DFT results

compound, space group, case, theory, result
Ca3Ga2Te2O12, P1, -, r²SCAN, net magnetic moment μ 0.0 μB/atom
Ga12BiAs11, "P3m1, No. 156", -, HSE06, calculated band-gap energy 0.8 eV
AuAl, P4/nmm, -, r²SCAN, shear modulus G 19 GPa; E 54 GPa
(10-10)-oriented TiMoN2 surface, "P6_3/mmc, No. 194", -, r²SCAN, workfunction 3.8 eV
RaAcS2, "Fd-3m, No. 227", -, r²SCAN, ΔEf -2.3 eV per atom
NaGdZn6Ni12O32, "P1, No. 1", -, r2SCAN+U, crystallographic density Dx 5.72 g/cm³; energy above the lowest-energy combination of other phases 96 meV/atom
NaLiMgSiTe4, I-4, -, HSE06, ΔEf -0.7 eV per atom
MnFe3Ga2, "C2/c, No. 15", -, r²SCAN, ΔEf -0.1 eV per atom
ZnAl2Te4, Pmn21, -, r²SCAN, ΔEf -0.6 eV per atom
K2Co3Ga13, "Pmma, No. 51", -, PBEsol, bulk modulus K 50 GPa
Ti2Si3As, "Cmcm, No. 63", -, r²SCAN, atomic volume 15 Å^3/atom
RbBa3Ir6O19, P21, neutral O vacancy, r²SCAN, vacancy-induced change in total magnetic moment 0.19 Bohr magnetons
Ba4NiO6, "R-3c, No. 167", -, r2SCAN+rVV10, ΔEf -2.4 eV per atom
ZnBeTe2, "Cmmm, No. 65", -, DD-r2SCANH with spin-orbit coupling, energy by which the lowest direct gap exceeds the band gap with the DD-r2SCANH functional 0.59 eV
Sr2InO3Cl, "P4/nmm, No. 129", -, r2SCAN+rVV10, net magnetic moment μ 0.0 μB/atom
PdCuSb2, P-3m1, (20-21) surface, r²SCAN, surface formation energy 0.7 J m⁻²